Task: estimate the HSE06-D3(BJ)//r2SCAN+rVV10 result for the etch step (*N)2SiF2 + HF(g) + HF(g) → (*N)SiF3 + *NH + HF(g) (HF breaking the Si-N back bond, with a second HF as the proton's relay; once the site has reacted with 1 HF; the site also has a dative bond to *NH2) on F/NH-terminated β-Si3N4(0001) (6.0 F/nm², 6.0 NH/nm²) (computational cell spanning 1.50 nm² in the surface plane) (remark: not checked against measurements).
Answer: E_coads (both molecules before reaction, negative when bound) -1.01 eV